Calculated properties

clean InP(110) surface with an adsorbed Ru_2 cluster, putative ground state, reactive adsorption included by r2SCAN+rVV10 (remark: this method missed its lab check; an atom lies within the surface; may include a change of the surface itself; it reacts with the surface, and a lower structure may well be missing) → energy gain per atom on clustering of isolated adatoms (positive if clustering is favorable) 0.97 eV
amorphous Si₃N₄, surface groups: 4.3 NH₂/nm² + 4.3 NH/nm², reaction N-H* + HfCp(NMe2)3 → N-Hf(C5H5)(NMe2)2* + HNMe2 (HfCp(NMe2)3 = (cyclopentadienyl)tris(dimethylamido)hafnium) at a full inhibitor layer of CF3COOH (bound by CF3COOH + NH2* → C2O2F3* + NH3; 3.4 per nm²), less one molecule per cell,, lateral cell area 1.16 nm², under 10 Pa of gas by transition-state theory on optB88-vdW//r2SCAN+rVV10 (remark: not checked against measurements; an unconfirmed saddle; its edge-sharing tetrahedra may be unusually reactive; one patch of a glass that a learned potential made; the slab has a lower form; with estimated vibrations) → Arrhenius activation energy at 250 °C, relative to the adsorbed state 1.61 eV, log10 of the surface reaction rate constant relative to the adsorbed state, k in s⁻¹, T = 250 °C -6.6, log kb (base 10, backward reaction, s⁻¹) at 250 °C 11.3, log10 of the reaction probability at 250 °C -14.2
amorphous In-Ga-Zn oxide (In:Ga:Zn = 1:3:2), Zn atom (bonded to 4 O; 3.60 Å from the defect) at an O vacancy holding two H (charge 0; as two H on metals; the missing O was bonded to 2 Ga and 1 Zn; nearest metals Ga at 1.7 Å, Zn at 2.0 Å, Ga at 2.0 Å, Ga at 3.1 Å and In at 3.4 Å) by LAK on r2SCAN geometries (remark: such values missed their lab check; a learned potential made the glass) → nuclear quadrupole coupling constant C_Q of ⁶⁷Zn 24.6 MHz
W in Im-3m, Fe substituting for W at the unstable stacking fault for 1/2[1-11] slip on (110) by RPBE on r2SCAN geometries (remark: not checked against measurements) → segregation energy at the site closest to the fault plane (negative = bound) -0.446 eV